{"formula": "amorphous SiO2 surface with an OH density of 4.1 nm⁻²", "case": "reaction O-H* + HfCp(OMe)3 → O-Hf(C5H5)(OMe)2* + MeOH (HfCp(OMe)3 = (cyclopentadienyl)trimethoxohafnium) at a full inhibitor layer of (dimethylamino)trimethylsilane (bound by SiMe3(NMe2) + H* → SiC3H9* + C2H7N; 2.8 per nm²), 1.45 nm² slab cell, gas phase at 10 Pa", "xc": "transition-state theory on r2SCAN+rVV10", "remark": "not checked against measurements; one patch of a glass that a learned potential made; the slab has a lower form; with estimated vibrations", "Arrhenius Ea of the reaction from the adsorbed state at 250 °C [eV]": 1.27, "log10 of the pre-exponential factor for the reaction from the adsorbed state in s⁻¹ at 250 °C": 7.2, "log k (base 10, k in s⁻¹) for the surface reaction from the adsorbed state at 250 °C": -5.0, "log10 of the backward rate constant (s⁻¹) at 250 °C": 10.0, "decadic logarithm of the reaction probability per incident molecule at 250 °C": -17.2}
{"formula": "gas-phase reaction Mo(N(CH3)2)4 + SiH3OH → Mo(N(CH3)2)3(OSiH3) + HN(CH3)2", "case": "second reactant: a molecular model of a lone silanol, in its smallest model; surface modeled: silica", "xc": "PBE0-D3(BJ)//ωB97X-D3(BJ)", "remark": "not checked against measurements", "ΔH_rxn at 298 K [kJ mol⁻¹]": -23.6}
{"formula": "Mo(NH)I3 on β-Mo2N(001) with both Mo and N atoms in the terminating layer", "xc": "r2SCAN+rVV10//rev-vdW-DF2", "remark": "the same calculation in rev-vdW-DF2 missed its lab check; the program warned about an electronic state; some starts fell apart, so it may be short-lived", "energy of formation from Mo(s), HI(g), NH3(g) and H2(g) [eV]": -6.56}
{"formula": "Ta3B4", "sg": "Immm, #71", "case": "a is the shortest and c the longest lattice vector", "xc": "r2SCAN + Boltzmann transport with electron-phonon scattering", "remark": "this method missed its lab check on Hall coefficients for a constant mean free path", "ordinary low-field Hall coefficient RH for B ∥ a at 295 K (negative for electrons) [×10⁻¹⁰ m³/C]": -2.94, "initial slope dρ_H/dB of the ordinary Hall resistivity for B ∥ b at 295 K (negative if electron-like) [×10⁻¹⁰ m³/C]": -0.205, "low-field ordinary Hall coefficient RH at 295 K for B ∥ c [×10⁻¹⁰ m³/C]": -1.13, "direction-averaged ordinary low-field Hall coefficient RH at 295 K (negative for electrons) [×10⁻¹⁰ m³/C]": -1.43, "phonon-limited μH at 295 K (from directional averages) [cm²/(V s)]": 15}